First-principles data

CaMgNbO6Y in P21
functional: r2SCAN meta-GGA
cell volume per atom: 11.8 Å^3/atom

SiSn in F-43m, spin polarisation off
functional: r2SCAN meta-GGA
cell volume per atom: 27.2 Å^3/atom

TiRuO4 in I41md
functional: HSE06 hybrid DFT
mean altermagnetic spin-splitting energy calculated with the HSE06 hybrid functional: 0.175 eV

Ba2CaRuSb3 in Cm
functional: the learned potential PET-MAD, at its own relaxed structure and not DFT's
volume after relaxation with a machine learning potential: 32.92 Å^3/atom
E_f (MLIP energies, MLIP-relaxed geometries): -0.808 eV/atom
MLIP energy above competing phases (MLIP-relaxed structures): 229 meV per atom

Pd2Te in Pnma
functional: r2SCAN meta-GGA
magnetic moment per atom: 0.00 μ_B/atom

Ca2Y2O5 in Cmcm
functional: PET-MAD, harmonic, on a structure that the potential relaxed and DFT didn't
minimum optical mode frequency at Γ from a machine-learning force field (MLFF, imaginary modes negative): 21 cm^-1
highest Γ-point phonon frequency without LO-TO splitting (machine-learning potential): 596 cm^-1
lowest vibrational wavenumber among modes that double the unit cell (machine-learned force field, negative when imaginary): 14 cm^-1
MLIP minimum phonon frequency ω_min (negative if imaginary, otherwise 0): 0 cm^-1
MLIP maximum phonon frequency: 596 cm^-1
average phonon frequency from a machine-learning interatomic potential: 297 cm^-1

Ge5Sn3 in P21/m
functional: r2SCAN meta-GGA
E_form: 0.04 eV/atom

ScFe in I4/mcm, double counting: fixed, bands: pbesol, kelvin: 600
functional: PBEsol+DMFT at 600 K with a fixed double counting, paramagnetic
DMFT gap in the paramagnetic phase: 0.0 eV
m*/m_band (DMFT): 2.00
linear specific-heat coefficient γ (DMFT, per f.u.): 14.4 mJ/(mol K²)
largest long-lived local moment along one axis in paramagnetic DMFT: 1.56 Bohr magnetons
largest DMFT instantaneous local moment m_inst along the spin quantisation axis: 2.26 Bohr magnetons

Cr3SiV2 in P4/nmm
functional: r2SCAN meta-GGA
cell volume per atom: 12.7 Å^3/atom

Ga3InS6 in P31
functional: r2SCAN+rVV10
crystallographic density Dx: 3.83 g/cm3
decomposition energy (negative if stable): 19 meV per atom
cohesive energy (E_coh): 3.81 eV/atom

Ti8C in Fm-3m
functional: r2SCAN meta-GGA
shear elastic modulus: 53 GPa
modulus of elasticity in tension: 138 GPa

As5Cr3EuTi in P63/mmc
functional: r2SCAN meta-GGA
E_form: -0.72 eV/atom

Cu3AgPO2 in Amm2
functional: r2SCAN+rVV10
cell volume per atom: 12.5 Å^3/atom

GaMn6Nb4Zn in P-3m1
functional: r2SCAN meta-GGA
cell volume per atom: 14.8 Å^3/atom

HgGa2S2 in P-3m1
functional: r2SCAN+rVV10
cell volume per atom: 22.2 Å^3/atom

AsBiCd in I212121
functional: HSE06 hybrid DFT
calculated band gap Eg: 0.00 eV